Computed values

When a C atom (in C13H17HfO; bonded to 3 H and C; C-C 1.47 Å) of reacted Hf(MeCp)2Me(OMe) (split into C13H17HfO (on Ru) and CH3 (on Ru)) on bare (0001)-oriented ruthenium surface (coverage 0.63 per nm²) is calculated with PBEsol ΔSCF on r²SCAN+rVV10 geometries (remark: not checked against measurements; other products may be lower), the core-level C 1s binding-energy shift (relative to C bonded to 3 H and C in gaseous Hf(MeCp)2Me(OMe), after adding the adsorbate-free surface's work function) is -0.61 eV.
When the band of the symmetric Mo-Cl stretch of Cl bonded to Mo (one mode per cell) at the reacting site before the step O-MoCl4* + H2O → O-MoCl3(OH)* + HCl (earlier: MoCl5 binds at O-H and loses Cl as HCl) on (101)-oriented alpha-cristobalite SiO₂ with 4.9 Q3 Si-OH surface sites per nm² (1.6 nm² cell) is calculated with r²SCAN+rVV10 (remark: such values missed their lab check in r2SCAN+rVV10; less sure, as it couples to atoms that were held), the harmonic frequency is 401 cm⁻¹ and the vibrational wavenumber in the harmonic approximation with hydrogen exchanged for deuterium is 402 cm⁻¹.